Simulation summary

According to r²SCAN+rVV10, one NH3 molecule on free-standing monolayer 1H-MoS2 with a hole of one ring (three Mo and three S columns) (chemisorbed) (remark: one such state, which may not be the lowest) has a calculated Γ-point energy gap Eg in a supercell with 72 sheet atoms of 0.49 eV. At the HSE06-D3(BJ) on r²SCAN+rVV10 geometries level, a lone O atom on free-standing monolayer h-BN with a four-atom defect hole consisting of one B site and its three neighbouring sites (where the atom lands) shows a calculated Γ-point energy gap Eg in a supercell with 68 sheet atoms of 4.90 eV. At the r²SCAN+rVV10 level, the system of one Ne atom and an unsupported 1H-MoSe2 monolayer with one vacant Se site in its upper face (physisorbed above the sheet, at its energy minimum) shows a calculated Γ-point energy gap Eg in a supercell with 80 sheet atoms of 1.18 eV. At the HSE06-D3(BJ) on r²SCAN+rVV10 geometries level, one Xe atom on free-standing monolayer h-BN with a 13-atom hole (the three rings about one B) whose 9 rim atoms each carry one H (at the saddle point for passage through the sheet) shows a calculated Γ-point energy gap Eg in a supercell with 92 sheet atoms of 5.70 eV.